Simulation summary

[r2SCAN shifted to the HSE06 gap] ordered BaHf0.5Zr0.5N2 (P4mm): refractive index at long wavelengths = 2.51, electronic permittivity = 6.30, refractive index at 589 nm = 2.77, birefringence at long wavelengths = 0.131, birefringence at 589 nm = 0.024, onset of direct absorption at 1 per μm = 2.19 eV